{"formula": "Sm3YS4", "sg": "Pm-3m, #221", "xc": "DFT (PBEsol)", "f → unoccupied band transition energy within Hubbard-I [eV]": 6.2}